PET-OMAD-S (machine-learned potential) predicts that YCuSn (space group #186) (in the unit cell of ZrCuSn) (remark: without LO-TO splitting) has a highest zone-center phonon frequency of 236 cm-1. r2SCAN predicts that ScIn2N3 (space group #44) (remark: without LO-TO splitting) has a highest zone-center phonon frequency of 589 cm-1.